First-principles data

Crystal  Case  Theory  Remark  ΔE‡ relative to the separated reactants [eV]  Activation barrier from the adsorbed state [eV]  Change in transition-state energy due to the inhibitor (inhibited − uninhibited, most favorable site on each) [eV]  Reaction energy with the products still adsorbed, referenced to the separated reactants [eV]  E(separated products) − E(separated reactants) [eV]
amorphous SiO2 with 4.1×10¹⁴ OH/cm²  reaction O-H* + WF6 → O-WF5* + HF at a full inhibitor layer of acetic acid (bound by AcOH + OH* → C2H3O2* + H2O; 3.4 per nm²), less one molecule per cell,, 1.45 nm² cell  r2SCAN+rVV10  not checked against measurements; one patch of a glass that a learned potential made; the slab has a lower form  0.39  0.80  0.44  -0.48  -0.02